hybrid DFT (HSE06) run on In2AlGaO6 (No. 146) (remark: doubtful: it includes the strain energy of another functional's geometry) finished: ΔE_mix vs. R3c InGaO3 and R3c InAlO3 = 3.445 meV atom⁻¹